Cs2Ag2HfSe4 (C222) was studied in r2SCAN meta-GGA, where its a equals 6.335 Å, its unit-cell edge length b equals 14.50 Å, its length of lattice vector c equals 6.315 Å, its crystal density equals 5.589 g/cm³ and its mean NN distance equals 2.827 Å.